DFT results

An Al atom (in C2H6Al; bonded to 2 C, and to 2 O of the surface) of the adsorbed product of the step O-H* + AlMe3 → O-AlMe2* + CH4 on hydroxyl-covered m-HfO<sub>2</sub>(-111) with terminal OH at 2.3/nm², bridging OH at 2.3/nm² and H<sub>2</sub>O at 2.3/nm² (adsorbate coverage of 0.76 per nm²) was studied in PBEsol ΔSCF on r2SCAN+rVV10 geometries (remark: not checked against measurements; the product may have lower forms), where its Al 2p3/2 binding energy shift relative to Al bonded to 3 C in gas-phase trimethylaluminum equals -1.61 eV. Within HSE06 ΔSCF on r2SCAN+rVV10 geometries, an Al atom (in C6H14AlO2; bonded to 2 O, and to 3 O of the surface) of the adsorbed product of the step O-H* + Al(OiPr)3 → O-Al(OiPr)2* + iPrOH on hydroxyl-covered (0001) face of alpha-Al<sub>2</sub>O<sub>3</sub> bearing 15.3 bridged OH groups per square nanometre (adsorbate coverage of 0.73 per nm²) (remark: its lab check passed, but had no case like this; the product may have lower forms) is found to have an Al 2p3/2 binding energy shift relative to the substrate peak of 0.42 eV. An Al atom (in C4H10Al; bonded to 2 C, and to 2 N of the surface) of reacted AlEt3 (split into C4H10Al (on Al and N) and C2H5 (on Al)) on clean (10-10) surface of AlN (adsorbate coverage of 1.08 per nm²) was studied in HSE06 ΔSCF on r2SCAN+rVV10 geometries (remark: not checked against measurements; other products may be lower), where its Al 2p3/2 core-level shift (CLS) referenced to Al with 3 bonded C neighbors in the isolated AlEt3 molecule equals -0.50 eV.